First-principles data

| compound | space group | method | remark | result |
|---|---|---|---|---|
| ThCr2Si2-type Co2P2Pr | - | DFT-r2SCAN | 4f moments left out | d(log moment)/d(log volume) -0.60; incompressibility K 96.7 GPa |
| tetragonal Pd-Pt-Bi compound Pd9PtBi2 | P4/mmm | DFT-r2SCAN | - | optical absorption per unit volume of a small spherical particle in water between 400 and 700 nm 13 μm²/μm³; optical absorption per unit volume of a small spherical particle in water between 700 and 1350 nm 3.5 μm²/μm³ |
| orthorhombic La2MgGe3 (lanthanum magnesium germanide) | Pnma | DFT-r2SCAN | - | ρλ figure of merit along the worst transport axis 284 ×10⁻¹⁶ Ω m² |
| rhombohedral Ca-Al compound Ca7Al10 | R-3m | DFT-r2SCAN | - | Im ε_inter at ħω = 0.5 eV 48; Im ε_inter at ħω = 0.75 eV 51; Im ε_inter at ħω = 1 eV 38; Im ε_inter at ħω = 1.25 eV 28; Im ε_inter at ħω = 1.5 eV 26; Im ε_inter at ħω = 2 eV 19 |
| K3SmGa3B12S12I | P6322 | DFT-r2SCAN | - | number of electrons in occupied 3p states per K atom 6.0; centre of gravity of the occupied K 3p states with respect to the top of the valence band -13.15 eV; number of electrons in occupied 5d states per Sm atom 1.5; number of electrons in occupied 4s states per Ga atom 1.0; centre of gravity of the occupied Ga 4s states with respect to the top of the valence band -6.93 eV; number of electrons in occupied 4p states per Ga atom 1.6 |
| tetragonal SrCaS2 (strontium calcium sulfide) | P4/nmm | r2SCAN+rVV10 | - | E_f -2.46 eV atom⁻¹ |
| tetragonal Sr-Rh-Pd-Ga compound SrRhPdGa2 | I-4m2 | DFT-r2SCAN | - | density of states at the Fermi level 0.38 per eV per atom |
| orthorhombic Ca2Ag3Ge (calcium silver germanide) | Fmmm | DFT-r2SCAN | - | Im ε_inter at ħω = 0.5 eV 54; Im ε_inter at ħω = 0.75 eV 40; Im ε_inter at ħω = 1 eV 36; Im ε_inter at ħω = 1.25 eV 33; Im ε_inter at ħω = 1.5 eV 20; Im ε_inter at ħω = 2 eV 11 |